1. isolated Cr⁰–Cr⁰ atom pair, lowest electronic state found, relative to the separated-atom limit: scalar-relativistic MP2 (remark: not checked against measurements) interatomic potential at 0.6 Å 525.7 eV, interatomic potential at 0.7 Å 273.0 eV, interatomic potential at 0.8 Å 147.2 eV, interatomic potential at 0.9 Å 80.19 eV
2. isolated neutral Li–Pd diatomic system, lowest electronic state found, relative to the separated-atom limit: scalar-relativistic ωB97M-V (remark: not checked against measurements) interatomic potential at 0.8 Å 62.67 eV, interatomic potential at 0.9 Å 38.27 eV, interatomic potential at 1 Å 23.33 eV, interatomic potential at 1.1 Å 14.22 eV, interatomic potential at 1.2 Å 8.658 eV, interatomic potential at 1.3 Å 5.197 eV
3. isolated neutral Y–Hf diatomic system, lowest electronic state found, relative to the separated-atom limit: scalar-relativistic MP2 (remark: not checked against measurements) interatomic potential at 0.4 Å 6506.2 eV, interatomic potential at 0.45 Å 4586.0 eV, interatomic potential at 0.5 Å 3263.4 eV, interatomic potential at 0.6 Å 1698.1 eV, interatomic potential at 0.7 Å 957.8 eV, interatomic potential at 0.8 Å 572.3 eV
4. an isolated pair of neutral Cr and Ga atoms, lowest electronic state found, relative to the separate atoms: scalar-relativistic CCSD(T) (remark: not checked against measurements) interatomic potential at 0.6 Å 651.2 eV, interatomic potential at 0.7 Å 381.4 eV, interatomic potential at 0.8 Å 237.4 eV, interatomic potential at 0.9 Å 151.1 eV, interatomic potential at 1 Å 96.26 eV, interatomic potential at 1.1 Å 61.54 eV
5. an isolated pair of neutral Na and Xe atoms, lowest electronic state found, relative to the separate atoms: scalar-relativistic MP2 (remark: not checked against measurements) interatomic potential at 3.25 Å 0.130 eV, interatomic potential at 3.5 Å 0.076 eV, interatomic potential at 3.75 Å 0.042 eV
6. isolated Re⁰–Re⁰ atom pair, lowest electronic state found, relative to the separated-atom limit: scalar-relativistic MP2 (remark: not checked against measurements; lacks spin-orbit coupling, which matters here; far from CCSD(T), as second order isn't enough) interatomic potential at 1.5 Å 15.30 eV, interatomic potential at 1.6 Å 5.191 eV, interatomic potential at 1.8 Å -5.131 eV, interatomic potential at 2 Å -9.429 eV
7. an isolated pair of neutral I and Lu atoms, lowest electronic state found, relative to the separate atoms: scalar-relativistic Hartree-Fock (remark: not checked against measurements) interatomic potential at 0.4 Å 8220.6 eV, interatomic potential at 0.45 Å 5649.7 eV, interatomic potential at 0.5 Å 4009.9 eV, interatomic potential at 0.6 Å 2177.4 eV, interatomic potential at 0.7 Å 1246.2 eV, interatomic potential at 0.8 Å 738.8 eV
8. isolated neutral Co–Tl diatomic system, lowest electronic state found, relative to the separated-atom limit: scalar-relativistic LDA (remark: not checked against measurements) interatomic potential at 0.8 Å 463.1 eV, interatomic potential at 0.9 Å 283.5 eV
9. isolated neutral F–Si diatomic system, lowest electronic state found, relative to the separated-atom limit: scalar-relativistic r2SCAN (remark: not checked against measurements) interatomic potential at 0.35 Å 859.8 eV, interatomic potential at 0.4 Å 608.2 eV, interatomic potential at 0.45 Å 444.3 eV, interatomic potential at 0.5 Å 335.0 eV, interatomic potential at 0.6 Å 207.2 eV, interatomic potential at 0.7 Å 131.3 eV
10. isolated neutral Cr–Os diatomic system, lowest electronic state found, relative to the separated-atom limit: scalar-relativistic CCSD(T) (remark: not checked against measurements) interatomic potential at 0.9 Å 219.7 eV
11. isolated neutral Cd–Lu diatomic system, lowest electronic state found, relative to the separated-atom limit: scalar-relativistic r2SCAN (remark: not checked against measurements) interatomic potential at 2.6 Å 0.098 eV, interatomic potential at 2.8 Å -0.241 eV
12. isolated neutral O–Ru diatomic system, lowest electronic state found, relative to the separated-atom limit: scalar-relativistic MP2 (remark: not checked against measurements) interatomic potential at 0.3 Å 2739.9 eV, interatomic potential at 0.35 Å 1859.9 eV, interatomic potential at 0.4 Å 1312.8 eV, interatomic potential at 0.45 Å 956.1 eV, interatomic potential at 0.5 Å 708.4 eV, interatomic potential at 0.6 Å 385.8 eV
13. an isolated pair of neutral W and Re atoms, lowest electronic state found, relative to the separate atoms: scalar-relativistic Hartree-Fock (remark: not checked against measurements; lacks spin-orbit coupling, which matters here) interatomic potential at 1.8 Å 6.280 eV, interatomic potential at 2 Å 2.767 eV
14. isolated neutral Br–Nb diatomic system, lowest electronic state found, relative to the separated-atom limit: scalar-relativistic MP2 (remark: not checked against measurements; less sure, as one determinant describes the pair poorly) interatomic potential at 1.8 Å 2.160 eV
15. isolated neutral O–Rh diatomic system, lowest electronic state found, relative to the separated-atom limit: scalar-relativistic CCSD(T) (remark: not checked against measurements) interatomic potential at 1.3 Å 2.700 eV, interatomic potential at 1.4 Å -1.063 eV, interatomic potential at 1.5 Å -3.052 eV
16. an isolated pair of neutral H and Nb atoms, lowest electronic state found, relative to the separate atoms: scalar-relativistic r2SCAN (remark: not checked against measurements) interatomic potential at 0.6 Å 63.85 eV, interatomic potential at 0.7 Å 37.45 eV, interatomic potential at 0.8 Å 22.28 eV, interatomic potential at 0.9 Å 13.13 eV, interatomic potential at 1 Å 7.370 eV, interatomic potential at 1.1 Å 3.622 eV
17. isolated neutral Cl–Bi diatomic system, lowest electronic state found, relative to the separated-atom limit: scalar-relativistic CCSD(T) (remark: not checked against measurements; lacks spin-orbit coupling, which matters here) interatomic potential at 1.6 Å 14.27 eV, interatomic potential at 1.8 Å 4.047 eV, interatomic potential at 2 Å -0.513 eV, interatomic potential at 2.2 Å -2.324 eV
18. isolated neutral Ga–Br diatomic system, lowest electronic state found, relative to the separated-atom limit: scalar-relativistic r2SCAN (remark: not checked against measurements) interatomic potential at 0.25 Å 10987.3 eV, interatomic potential at 0.3 Å 7163.3 eV, interatomic potential at 0.35 Å 4748.1 eV, interatomic potential at 0.4 Å 3301.3 eV, interatomic potential at 0.45 Å 2369.8 eV, interatomic potential at 0.5 Å 1724.2 eV
19. an isolated pair of neutral Lu and Tl atoms, lowest electronic state found, relative to the separate atoms: scalar-relativistic MP2 (remark: not checked against measurements) interatomic potential at 0.9 Å 514.9 eV, interatomic potential at 1 Å 317.3 eV, interatomic potential at 1.1 Å 201.7 eV
20. an isolated pair of neutral Co and Te atoms, lowest electronic state found, relative to the separate atoms: scalar-relativistic PBE0 (remark: not checked against measurements) interatomic potential at 1.3 Å 40.01 eV, interatomic potential at 1.4 Å 25.22 eV, interatomic potential at 1.5 Å 15.02 eV, interatomic potential at 1.6 Å 8.377 eV, interatomic potential at 1.8 Å 1.251 eV, interatomic potential at 2 Å -1.577 eV
21. isolated neutral Rb–Ir diatomic system, lowest electronic state found, relative to the separated-atom limit: scalar-relativistic ωB97M-V (remark: not checked against measurements) interatomic potential at 0.8 Å 608.9 eV, interatomic potential at 0.9 Å 372.3 eV, interatomic potential at 1 Å 229.3 eV
22. isolated neutral Cr–Mo diatomic system, lowest electronic state found, relative to the separated-atom limit: scalar-relativistic CCSD(T) (remark: not checked against measurements; less sure, as one determinant describes the pair poorly) interatomic potential at 0.5 Å 1665.2 eV, interatomic potential at 1.2 Å 29.15 eV, interatomic potential at 1.3 Å 14.66 eV, interatomic potential at 1.4 Å 6.250 eV, interatomic potential at 1.5 Å 1.682 eV, interatomic potential at 1.6 Å -0.140 eV
23. isolated neutral Zr–Lu diatomic system, lowest electronic state found, relative to the separated-atom limit: scalar-relativistic ωB97M-V (remark: not checked against measurements) interatomic potential at 2.4 Å -0.832 eV
24. isolated neutral Na–Cd diatomic system, lowest electronic state found, relative to the separated-atom limit: scalar-relativistic ωB97M-V (remark: not checked against measurements) interatomic potential at 3 Å -0.034 eV